First-principles data

cubic Y2O3 (space group Ia-3), titanium diffusing interstitially, path: the lowest for long-range travel, charge +2
functional: DFT (r2SCAN)
remark: the supercell may bias an open shell's anisotropy; not checked against measurements
lowest principal value of the migration dipole tensor, P_saddle − ⟨P_ground⟩ with the ground state averaged over its orientations (positive when it dilates the lattice): -5.5 eV
ΔP_2 (ΔP_1 ≤ ΔP_2 ≤ ΔP_3), principal values of the saddle-point elastic dipole minus the orientation-averaged ground-state dipole, positive = expansive: 5.8 eV
highest principal value of the activation elastic dipole tensor (saddle point minus orientation-averaged ground state, positive for expansion): 10.2 eV